Computed values

Ba6Mg23Si (space group Fm-3m) by r²SCAN → formation enthalpy -0.07 eV/atom
LiPdH (space group P4/mmm) by r²SCAN → formation enthalpy -0.40 eV/atom
β-V2O5 (space group P21/m) by r2SCAN+U+rVV10 → formation enthalpy -2.26 eV/atom [measured: V2O5 (Pmmn): formation enthalpy = -373 kcal/mol (298 K)]
Pt2HfO6 (space group P-31m) by r²SCAN → formation enthalpy -1.61 eV/atom
BaBC7 (space group Amm2) by r²SCAN → formation enthalpy -0.17 eV/atom
Cu2SiP2 (space group I-42d) by HSE → formation enthalpy -0.20 eV/atom
KMnZrF7 (space group C2/m) by r2SCAN+U+rVV10 → formation enthalpy -3.58 eV/atom
LiMo3N4 (space group R3m) by r²SCAN → formation enthalpy -0.67 eV/atom
Na3AgMo4O12 (space group Im-3) by r²SCAN → formation enthalpy -2.04 eV/atom
GaAlTeO6 (space group P42nm) by r²SCAN → formation enthalpy -2.02 eV/atom
InS2 (space group R3m) by rev-vdW-DF2 → formation enthalpy -0.15 eV/atom
Hf7Sn3O20 (space group P2/c) by HSE → formation enthalpy -3.03 eV/atom
Cu(BF4)F (space group P21/c) by r2SCAN+U+rVV10 → formation enthalpy -2.53 eV/atom
Ca2Zr7O16 (space group C2/m) by r²SCAN → formation enthalpy -3.62 eV/atom
Si3P4 (space group P21/m) by r²SCAN → formation enthalpy -0.12 eV/atom
ZnWO3F2 (space group Pmma), spin-restricted by r2SCANh → formation enthalpy -2.32 eV/atom
Tl2AgBrCl2 (space group Pnma) by r²SCAN → formation enthalpy -0.94 eV/atom
ScB4 (space group P4/mbm) by r²SCAN → formation enthalpy -0.53 eV/atom
ThFe4Sb12 (space group Im-3) by GGA-PBEsol → formation enthalpy -0.25 eV/atom
AgZn2BO4 (space group I-42m) by HSE → formation enthalpy -1.54 eV/atom
LaSiO (space group R-3m) by r²SCAN → formation enthalpy -2.29 eV/atom
Cu5ZnPt2O8 (space group Cmmm) by r2SCAN+U → formation enthalpy -0.87 eV/atom
Ba3MgAu3 (space group C2/m) by r²SCAN → formation enthalpy -0.68 eV/atom
La2Ti5O13 (space group Pba2) by r²SCAN → formation enthalpy -3.40 eV/atom